DFT results

Formula  Symmetry  Theory  V/N [Å³/atom]
rhombohedral gallium lead bromide Ga₂PbBr₆  No. 146  MACE-MPA-0+D3(BJ) (machine-learned potential)  33
monoclinic Cr₄CP₃  No. 5  r2SCAN meta-GGA  11
trigonal barium calcium phosphide BaCa₂P₂  No. 164  PET-OMAD-S (machine-learned potential)  30
trigonal ordered Cd₀.₅Zn₀.₅S  No. 156  DFT (PBEsol)  22
monoclinic Al₂Ga₃N₂Sb₂P  No. 8  r2SCAN meta-GGA  19
monoclinic calcium magnesium niobium nitride CaMgNbN₃  No. 5  SevenNet-0 (machine-learned potential)  14
cubic barium phosphide Ba₂P  No. 227  PBEsol+D3(BJ)-ATM  44
Ti3Ru4Al  Pmmm  DFT (PBEsol)  14
NdSc3O8  Cm  PBEsol+U  11
LaNiAl4Ge2  R-3m  PET-OMat-S (machine-learned potential)  20
monoclinic Pd₃RuSi₂Ge₂  No. 6  DFT (PBEsol)  15
trigonal Si₄CGe₃  No. 156  DFT (PBEsol)  18
orthorhombic calcium magnesium antimonide CaMgSb₂  No. 59  r2SCAN meta-GGA  28
tetragonal intermetallic ZrPdIn₂  No. 123  DFT (PBEsol)  19
orthorhombic lithium calcium antimonide LiCaSb  No. 62  DFT-LDA  23
tetragonal intermetallic Ti₂NiAl  No. 139  MEAM (force field)  15
Y2NBi  P4/nmm  DFT (PBEsol)  23
cubic Mg₄SiGeO₈  No. 216  HSE06 hybrid DFT  10
orthorhombic Hg₄CdS₂Se₃  No. 44  DFT (PBEsol)  27
tetragonal ordered Zn₀.₂Cd₀.₈S  No. 82  Stillinger-Weber (force field)  24
monoclinic intermetallic MnAg₄Au₄Cu₂  No. 8  r2SCAN meta-GGA  16
monoclinic PtRh₂IrCa₄Si₄  No. 6  DFT (PBEsol)  19
orthorhombic intermetallic Nb₃FeNi  No. 69  r2SCAN meta-GGA  16
Y2Nb2C3  C2/m  r2SCAN meta-GGA  16
AgPb4  Ccce  PET-OMAD-S (machine-learned potential)  29
orthorhombic CdCaOS  No. 25  HSE06 hybrid DFT  18
monoclinic intermetallic Y₃Cu₂Zn₄  No. 12  DFT (PBEsol)  19
K3RbCl8F4  I4/mmm  PET-MAD-S 1.6+D3(BJ) (machine-learned potential)  25
hexagonal Al₃Ti₆C₂N  No. 182  PET-OMat-S (machine-learned potential)  14
tetragonal ordered CoIn₀.₂Al₀.₈  No. 123  SevenNet-0 (machine-learned potential)  12
HfZr3SiN2  C2  r2SCAN meta-GGA  16
monoclinic Cu₂C₂N₂SeS  No. 8  DFT (PBEsol)  18